First-principles data

Calculations on AlInPAs [No. 160] ((0001) biaxial strain, ε = +1%) with MS2 yield an E(ε) − E(0) of 2.322 meV atom⁻¹ and an avg. in-plane stress (+ = tension) of 1.527 GPa.